MgFeO2 [R-3m] | DFT (PBE) | D(E) averaged from about 0.2 eV below to about 0.2 eV above EF: 0.426 states/eV per atom | Fermi-surface average of vF: 2.015 10⁵ m/s | spin polarization P close to the Fermi level: -100 % | maximum atom-resolved spin moment: 3.553 Bohr magnetons